Calculated properties

crystal & symmetry & system & functional & result \\
\hline
ordered BaTa0.5Nb0.5O3 & Fm-3m & - & rMS-RPBEl & density of states N(E) averaged over approximately EF ± 0.4 eV 0.269 states/eV per atom; energy relative to the composition-weighted average of BaNbO3 and BaTaO3 in their Pm-3m forms -6.948 meV per atom \\
barium selenide (Ba3Se) & R-3m & - & vdW-DF3-opt2 & density of states N(E) averaged over approximately EF ± 0.4 eV 1.314 states/eV per atom \\
Ni2InSn intermetallic & P4/mmm & - & DFT-PBEsol & density of states N(E) averaged over approximately EF ± 0.4 eV 0.375 states/eV per atom; G_VRH 34.00 GPa; E_VRH 93.99 GPa; Γ-point frequency of the computational cell's topmost phonon branch 196.6 cm^-1; Poisson's ratio (Voigt–Reuss–Hill average) 0.382; longitudinal sound velocity vl (polycrystalline) 4.307 km/s \\
CrAu5 intermetallic & Cmmm & -1.5% (001) biaxial strain & DFT (LDA) & density of states N(E) averaged over approximately EF ± 0.4 eV 0.463 states/eV per atom; largest on-site spin moment 3.557 μ_B \\
calcium hafnium antimonide (CaHfSb2) & Cm & - & DFT (LDA) & density of states N(E) averaged over approximately EF ± 0.4 eV 0.323 states/eV per atom \\
lanthanum aluminum germanide (La2AlGe) & C2 & - & DFT-PBEsol & density of states N(E) averaged over approximately EF ± 0.4 eV 0.890 states/eV per atom; Γ-point frequency of the computational cell's topmost phonon branch 282.6 cm^-1 \\
europium iridium germanide (EuIr2Ge2) & Fmmm & - & DFT-r2SCAN & density of states N(E) averaged over approximately EF ± 0.4 eV 1.022 states/eV per atom; spin polarization ratio near the Fermi energy 73.59 %; largest on-site spin moment 6.810 μ_B \\
Ta4Zr intermetallic & P-1 & - & DFT-r2SCAN & density of states N(E) averaged over approximately EF ± 0.4 eV 1.296 states/eV per atom; Γ-point frequency of the computational cell's topmost phonon branch 172.5 cm^-1 \\
NbFeNiGa intermetallic & I-4m2 & - & DFT-PBEsol & density of states N(E) averaged over approximately EF ± 0.4 eV 0.708 states/eV per atom; spin polarization ratio near the Fermi energy 1.83 %; largest on-site spin moment 1.113 μ_B \\
CuSiTe3 & R-3 & - & r2SCAN+D3(BJ) & density of states N(E) averaged over approximately EF ± 0.4 eV 0.640 states/eV per atom; Γ-point frequency of the computational cell's topmost phonon branch 465.6 cm^-1 \\
InAgCu2Sn8 intermetallic & I4/mmm & - & r2SCAN+rVV10 & density of states N(E) averaged over approximately EF ± 0.4 eV 0.396 states/eV per atom \\
Pd2CuAl intermetallic & Fmmm & - & DFT-HSE06 & density of states N(E) averaged over approximately EF ± 0.4 eV 0.211 states/eV per atom \\
nickel antimonide (Ni5Sb) & Cmmm & - & DFT-PBEsol & density of states N(E) averaged over approximately EF ± 0.4 eV 1.314 states/eV per atom \\
hafnium tungsten molybdenum telluride (HfWMo2Te8) & C2 & - & SCAN & density of states N(E) averaged over approximately EF ± 0.4 eV 0.528 states/eV per atom \\
Sc3Ti3Ru2Al4 intermetallic & I4/mmm & +6.75% [100]/[001] shear strain & r2SCAN+D3(BJ)-ATM & density of states N(E) averaged over approximately EF ± 0.4 eV 0.694 states/eV per atom; strain-induced change in total energy 20.68 meV per atom; shear stress component 6.023 GPa \\
hafnium tantalum vanadium carbide (Hf2Ta3VC6) & P3m1 & - & BLYP & density of states N(E) averaged over approximately EF ± 0.4 eV 0.317 states/eV per atom \\